Relaxed structures from a DFT study of the reaction SiH3(g) + H* → SiH4(g) (abstraction by a radical) at a surface C atom on H-covered diamond(001)-2×1

They can include metastable forms and reference structures, such as a clean host or a free molecule. Learned potentials proposed many of the starting structures, and made any amorphous part.

A slab (C112H32), relaxed in r2SCAN+rVV10 with the first 48 atoms held:
144
Lattice="10.0618 0 0 0 10.0618 0 0 0 25" pbc="T T F"
H 0 2.59 6
H 2.515 2.59 6
H 5.031 2.59 6
H 7.546 2.59 6
H 0 4.957 6
H 2.515 4.957 6
H 5.031 4.957 6
H 7.546 4.957 6
H 0 7.62 6
H 2.515 7.62 6
H 5.031 7.62 6
H 7.546 7.62 6
H 0 9.988 6
H 2.515 9.988 6
H 5.031 9.988 6
H 7.546 9.988 6
C 0 2.973 7.01
C 2.515 2.973 7.01
C 5.031 2.973 7.01
C 7.546 2.973 7.01
C 0 4.573 7.01
C 2.515 4.573 7.01
C 5.031 4.573 7.01
C 7.546 4.573 7.01
C 0 8.004 7.01
C 2.515 8.004 7.01
C 5.031 8.004 7.01
C 7.546 8.004 7.01
C 0 9.604 7.01
C 2.515 9.604 7.01
C 5.031 9.604 7.01
C 7.546 9.604 7.01
C 1.258 0 7.785
C 3.773 0 7.785
C 6.289 0 7.785
C 8.804 0 7.785
C 1.258 2.515 7.785
C 3.773 2.515 7.785
C 6.289 2.515 7.785
C 8.804 2.515 7.785
C 1.258 5.031 7.785
C 3.773 5.031 7.785
C 6.289 5.031 7.785
C 8.804 5.031 7.785
C 1.258 7.546 7.785
C 3.773 7.546 7.785
C 6.289 7.546 7.785
C 8.804 7.546 7.785
C 1.265 1.258 8.622
C 3.766 1.258 8.622
C 6.296 1.258 8.622
C 8.796 1.258 8.622
C 1.265 6.289 8.622
C 3.766 6.289 8.623
C 6.296 6.289 8.622
C 8.797 6.289 8.622
C 1.267 3.773 8.782
C 3.763 3.773 8.782
C 6.298 3.773 8.782
C 8.794 3.773 8.782
C 1.267 8.804 8.782
C 3.764 8.804 8.782
C 6.298 8.804 8.782
C 8.794 8.804 8.782
C 0 1.258 9.498
C 5.031 1.258 9.498
C 0 6.289 9.498
C 5.031 6.289 9.498
C 2.515 1.258 9.598
C 7.546 1.258 9.598
C 0 3.773 9.586
C 5.031 3.773 9.586
C 2.516 6.289 9.598
C 7.546 6.288 9.598
C 0 8.804 9.586
C 5.031 8.804 9.586
C 2.515 3.773 9.687
C 7.546 3.773 9.687
C 2.515 8.804 9.687
C 7.546 8.804 9.687
C 0 0.015 10.393
C 5.031 0.015 10.392
C 0 2.501 10.393
C 5.031 2.501 10.393
C 0 5.046 10.393
C 5.031 5.046 10.393
C 0 7.532 10.392
C 5.031 7.531 10.392
C 2.515 0.013 10.572
C 7.546 0.013 10.572
C 2.515 2.503 10.572
C 7.546 2.503 10.572
C 2.515 5.044 10.572
C 7.546 5.044 10.572
C 2.515 7.534 10.572
C 7.546 7.534 10.572
C 1.168 0.014 11.383
C 3.862 0.014 11.382
C 6.2 0.014 11.383
C 8.893 0.014 11.383
C 1.169 2.501 11.383
C 3.862 2.501 11.383
C 6.2 2.501 11.383
C 8.893 2.501 11.383
C 1.169 5.045 11.383
C 3.862 5.045 11.383
C 6.2 5.045 11.383
C 8.893 5.045 11.383
C 1.169 7.532 11.383
C 3.862 7.532 11.383
C 6.2 7.532 11.383
C 8.893 7.532 11.382
C 0.812 1.258 12.207
C 4.219 1.258 12.207
C 5.843 1.258 12.207
C 9.25 1.258 12.207
C 0.813 3.773 12.179
C 4.218 3.773 12.179
C 5.844 3.773 12.179
C 9.249 3.773 12.179
C 0.812 6.289 12.207
C 4.219 6.289 12.207
C 5.843 6.289 12.207
C 9.25 6.289 12.207
C 0.813 8.804 12.179
C 4.218 8.804 12.179
C 5.844 8.804 12.179
C 9.249 8.804 12.179
H 1.247 1.257 13.211
H 3.784 1.258 13.211
H 6.278 1.258 13.212
H 8.815 1.258 13.212
H 1.238 3.773 13.188
H 3.794 3.773 13.188
H 6.269 3.774 13.188
H 8.825 3.773 13.188
H 1.247 6.289 13.212
H 3.784 6.289 13.211
H 6.278 6.289 13.211
H 8.815 6.289 13.211
H 1.237 8.805 13.188
H 3.793 8.805 13.188
H 6.268 8.804 13.189
H 8.825 8.804 13.188

A slab (C112H35Si, net moment 1 μB), relaxed in r2SCAN+rVV10 with the first 48 atoms held:
148
Lattice="10.0618 0 0 0 10.0618 0 0 0 25" pbc="T T F"
H 0 2.59 6
H 2.515 2.59 6
H 5.031 2.59 6
H 7.546 2.59 6
H 0 4.957 6
H 2.515 4.957 6
H 5.031 4.957 6
H 7.546 4.957 6
H 0 7.62 6
H 2.515 7.62 6
H 5.031 7.62 6
H 7.546 7.62 6
H 0 9.988 6
H 2.515 9.988 6
H 5.031 9.988 6
H 7.546 9.988 6
C 0 2.973 7.01
C 2.515 2.973 7.01
C 5.031 2.973 7.01
C 7.546 2.973 7.01
C 0 4.573 7.01
C 2.515 4.573 7.01
C 5.031 4.573 7.01
C 7.546 4.573 7.01
C 0 8.004 7.01
C 2.515 8.004 7.01
C 5.031 8.004 7.01
C 7.546 8.004 7.01
C 0 9.604 7.01
C 2.515 9.604 7.01
C 5.031 9.604 7.01
C 7.546 9.604 7.01
C 1.258 0 7.785
C 3.773 0 7.785
C 6.289 0 7.785
C 8.804 0 7.785
C 1.258 2.515 7.785
C 3.773 2.515 7.785
C 6.289 2.515 7.785
C 8.804 2.515 7.785
C 1.258 5.031 7.785
C 3.773 5.031 7.785
C 6.289 5.031 7.785
C 8.804 5.031 7.785
C 1.258 7.546 7.785
C 3.773 7.546 7.785
C 6.289 7.546 7.785
C 8.804 7.546 7.785
C 1.265 1.258 8.622
C 3.766 1.258 8.622
C 6.296 1.258 8.622
C 8.797 1.258 8.623
C 1.265 6.289 8.622
C 3.766 6.289 8.622
C 6.296 6.289 8.622
C 8.796 6.289 8.622
C 1.267 3.773 8.782
C 3.763 3.773 8.782
C 6.298 3.773 8.782
C 8.794 3.773 8.782
C 1.267 8.804 8.782
C 3.764 8.804 8.782
C 6.298 8.804 8.782
C 8.794 8.804 8.782
C 0 1.258 9.498
C 5.031 1.258 9.497
C 0 6.289 9.498
C 5.031 6.289 9.497
C 2.515 1.258 9.598
C 7.546 1.258 9.598
C 0 3.773 9.586
C 5.031 3.773 9.586
C 2.515 6.289 9.598
C 7.546 6.289 9.598
C 0 8.804 9.586
C 5.031 8.804 9.586
C 2.515 3.773 9.686
C 7.546 3.773 9.687
C 2.515 8.804 9.687
C 7.546 8.804 9.687
C 0 0.015 10.393
C 5.031 0.015 10.393
C 0 2.501 10.393
C 5.031 2.5 10.392
C 0 5.046 10.393
C 5.031 5.046 10.392
C 0 7.531 10.393
C 5.031 7.532 10.393
C 2.515 0.013 10.572
C 7.546 0.013 10.573
C 2.515 2.503 10.572
C 7.546 2.503 10.572
C 2.515 5.044 10.572
C 7.546 5.043 10.573
C 2.515 7.534 10.572
C 7.546 7.534 10.573
C 1.169 0.014 11.383
C 3.862 0.014 11.383
C 6.199 0.014 11.383
C 8.893 0.014 11.383
C 1.169 2.501 11.383
C 3.862 2.501 11.381
C 6.199 2.501 11.382
C 8.893 2.501 11.383
C 1.169 5.045 11.383
C 3.862 5.046 11.381
C 6.199 5.046 11.382
C 8.893 5.045 11.383
C 1.169 7.532 11.383
C 3.862 7.532 11.383
C 6.199 7.532 11.383
C 8.893 7.532 11.383
C 0.812 1.258 12.207
C 4.219 1.258 12.206
C 5.842 1.258 12.207
C 9.25 1.258 12.207
C 0.813 3.773 12.18
C 4.218 3.773 12.174
C 5.843 3.773 12.179
C 9.249 3.773 12.18
C 0.812 6.289 12.207
C 4.219 6.288 12.207
C 5.842 6.289 12.207
C 9.25 6.289 12.207
C 0.813 8.804 12.18
C 4.218 8.804 12.18
C 5.844 8.804 12.18
C 9.249 8.804 12.18
H 1.247 1.258 13.212
H 3.784 1.26 13.211
H 6.277 1.259 13.212
H 8.815 1.258 13.212
H 1.239 3.773 13.189
H 3.782 3.774 13.182
H 6.268 3.773 13.188
H 8.825 3.773 13.189
H 1.247 6.288 13.212
H 3.784 6.287 13.212
H 6.277 6.288 13.212
H 8.816 6.289 13.212
H 1.237 8.804 13.189
H 3.793 8.804 13.189
H 6.268 8.804 13.189
H 8.825 8.804 13.189
H 5.165 5.009 15.445
H 5.038 2.568 15.508
Si 4.349 3.837 15.848
H 4.001 3.892 17.29

A slab (C112H35Si, net moment 1 μB), relaxed in r2SCAN+rVV10 with the first 48 atoms held:
148
Lattice="10.0618 0 0 0 10.0618 0 0 0 25" pbc="T T F"
H 0 2.59 6
H 2.515 2.59 6
H 5.031 2.59 6
H 7.546 2.59 6
H 0 4.957 6
H 2.515 4.957 6
H 5.031 4.957 6
H 7.546 4.957 6
H 0 7.62 6
H 2.515 7.62 6
H 5.031 7.62 6
H 7.546 7.62 6
H 0 9.988 6
H 2.515 9.988 6
H 5.031 9.988 6
H 7.546 9.988 6
C 0 2.973 7.01
C 2.515 2.973 7.01
C 5.031 2.973 7.01
C 7.546 2.973 7.01
C 0 4.573 7.01
C 2.515 4.573 7.01
C 5.031 4.573 7.01
C 7.546 4.573 7.01
C 0 8.004 7.01
C 2.515 8.004 7.01
C 5.031 8.004 7.01
C 7.546 8.004 7.01
C 0 9.604 7.01
C 2.515 9.604 7.01
C 5.031 9.604 7.01
C 7.546 9.604 7.01
C 1.258 0 7.785
C 3.773 0 7.785
C 6.289 0 7.785
C 8.804 0 7.785
C 1.258 2.515 7.785
C 3.773 2.515 7.785
C 6.289 2.515 7.785
C 8.804 2.515 7.785
C 1.258 5.031 7.785
C 3.773 5.031 7.785
C 6.289 5.031 7.785
C 8.804 5.031 7.785
C 1.258 7.546 7.785
C 3.773 7.546 7.785
C 6.289 7.546 7.785
C 8.804 7.546 7.785
C 1.265 1.258 8.622
C 3.766 1.258 8.622
C 6.296 1.258 8.622
C 8.796 1.258 8.622
C 1.265 6.289 8.622
C 3.766 6.289 8.622
C 6.296 6.289 8.623
C 8.796 6.289 8.622
C 1.267 3.773 8.782
C 3.764 3.773 8.782
C 6.298 3.773 8.782
C 8.794 3.773 8.782
C 1.267 8.804 8.782
C 3.764 8.804 8.782
C 6.298 8.804 8.783
C 8.794 8.804 8.783
C 0 1.258 9.498
C 5.031 1.258 9.498
C 0 6.289 9.498
C 5.031 6.289 9.498
C 2.516 1.258 9.598
C 7.546 1.258 9.598
C 0 3.773 9.586
C 5.031 3.773 9.586
C 2.516 6.289 9.598
C 7.546 6.289 9.598
C 0 8.804 9.586
C 5.031 8.804 9.586
C 2.516 3.773 9.686
C 7.546 3.773 9.687
C 2.515 8.804 9.687
C 7.546 8.804 9.687
C 0 0.015 10.393
C 5.031 0.015 10.393
C 0 2.5 10.392
C 5.031 2.5 10.392
C 0 5.046 10.392
C 5.031 5.046 10.393
C 0 7.532 10.393
C 5.031 7.531 10.393
C 2.516 0.013 10.572
C 7.546 0.013 10.573
C 2.516 2.503 10.572
C 7.546 2.503 10.572
C 2.516 5.044 10.572
C 7.546 5.044 10.572
C 2.516 7.534 10.572
C 7.546 7.534 10.573
C 1.169 0.014 11.383
C 3.862 0.014 11.383
C 6.2 0.014 11.383
C 8.893 0.014 11.383
C 1.169 2.501 11.381
C 3.862 2.501 11.382
C 6.2 2.501 11.383
C 8.893 2.501 11.383
C 1.169 5.046 11.381
C 3.862 5.045 11.382
C 6.2 5.045 11.383
C 8.893 5.045 11.383
C 1.169 7.532 11.383
C 3.862 7.532 11.383
C 6.2 7.532 11.383
C 8.893 7.532 11.383
C 0.812 1.258 12.207
C 4.219 1.258 12.207
C 5.843 1.258 12.207
C 9.251 1.258 12.207
C 0.812 3.773 12.174
C 4.218 3.773 12.179
C 5.844 3.773 12.179
C 9.25 3.773 12.179
C 0.812 6.288 12.207
C 4.219 6.288 12.207
C 5.842 6.288 12.207
C 9.25 6.288 12.207
C 0.813 8.804 12.18
C 4.218 8.804 12.18
C 5.844 8.804 12.18
C 9.249 8.804 12.18
H 1.248 1.26 13.212
H 3.784 1.259 13.212
H 6.277 1.258 13.212
H 8.816 1.259 13.212
H 1.235 3.774 13.186
H 3.795 3.773 13.188
H 6.267 3.773 13.189
H 8.829 3.773 13.19
H 1.247 6.287 13.212
H 3.784 6.288 13.212
H 6.276 6.288 13.212
H 8.816 6.288 13.212
H 1.238 8.804 13.189
H 3.794 8.804 13.189
H 6.268 8.804 13.189
H 8.825 8.804 13.189
H 2.797 4.91 15.384
H 2.472 2.488 15.479
Si 1.937 3.81 15.888
H 1.767 3.89 17.36
